Calculated properties

bare Cu(111), O atom (in C4O4W; bonded to C; one of 4 alike) of the adsorbed product of the step W(CO)5* → W(CO)4* + CO* (earlier: W(CO)6 dissociates at its bond to CO), coverage 1.14 per nm² by r2SCAN on r2SCAN+rVV10 geometries (remark: the product may have lower forms) -> initial-state Bader charge of O (no core hole) -1.14 e, Bader charge of O with the core hole (hole charge included) -0.74 e, Bader electron gain ΔN of the adsorbate in response to core ionization (overestimates the transferred charge) 0.86, spread of the O 1s initial-state shifts across like atoms (highest minus lowest) 0.25 eV